Simulation summary

Calculations on an unsupported 1.24-nm-thick nanosheet with (111) faces, made of TiSi2 (space group Fddd) (with a the shortest axis and c the longest, 20 atomic layers, both faces Si-terminated and cut 0.28 Å above the next Si layer) with PBEsol on rescaled r2SCAN geometries (remark: not checked against measurements; partly reconstructed from the ideal cut) yield an excess energy over the bulk crystal (0 K, surplus atoms referred to diamond Si) of 0.284 eV/atom and an excess energy per nominal surface area (0 K, surplus atoms referred to diamond Si) of 2.03 J/m².
With PBEsol on rescaled r2SCAN geometries, we obtain for a freestanding [111]-oriented nanowire, 0.75 nm in diameter, of PtAl (space group P213) (26 atoms per repeat, as Al13Pt13) (remark: not checked against measurements; partly reconstructed from the ideal cut) an excess energy over the bulk crystal (0 K) of 1.052 eV/atom and an excess energy per nominal surface area (0 K) of 2.20 J/m².
With r2SCAN, we obtain for a freestanding [110]-oriented nanowire, 0.86 nm in diameter, of RhSi (space group P213) (30 atoms per repeat, as Rh15Si15) (remark: not checked against measurements; magnetic here, unlike the bulk, perhaps spuriously) an excess energy over the bulk crystal (0 K) of 0.762 eV/atom and an excess energy per nominal surface area (0 K) of 2.04 J/m².
With PBEsol on rescaled r2SCAN geometries, we obtain for a free-standing 1.52 nm diameter [110] nanowire of RuAl (space group Pm-3m) (58 atoms per repeat, as Al29Ru29) (remark: not checked against measurements) an excess energy over the bulk crystal (0 K) of 0.627 eV/atom and an excess energy per nominal surface area (0 K) of 2.90 J/m².
With r2SCAN, we obtain for an unsupported 1.77-nm-thick nanosheet with (100) faces, made of CoSi2 (space group Fm-3m) (13 atomic layers, both faces Si-terminated) (remark: not checked against measurements) an excess energy over the bulk crystal (0 K, surplus atoms referred to diamond Si) of 0.174 eV/atom and an excess energy per nominal surface area (0 K, surplus atoms referred to diamond Si) of 1.98 J/m².
With PBEsol on rescaled r2SCAN geometries, we obtain for a freestanding [100]-oriented nanowire, 0.78 nm in diameter, of CoSi (space group P213) (20 atoms per repeat, as Co10Si10) (remark: not checked against measurements) an excess energy over the bulk crystal (0 K) of 0.873 eV/atom and an excess energy per nominal surface area (0 K) of 2.59 J/m².
Calculations on a freestanding [100]-oriented nanowire, 1.25 nm in diameter, of Pt (space group Fm-3m) (32 atoms per repeat) with r2SCAN on rescaled PBEsol geometries (remark: not checked against measurements) yield an excess energy over the bulk crystal (0 K) of 0.680 eV/atom and an excess energy per nominal surface area (0 K) of 2.24 J/m².
With PBEsol, we obtain for an unsupported 0.99-nm-thick nanosheet with (0001) faces, made of Co (space group P63/mmc) (5 atomic layers) (remark: not checked against measurements) an excess energy over the bulk crystal (0 K) of 0.331 eV/atom and an excess energy per nominal surface area (0 K) of 2.54 J/m².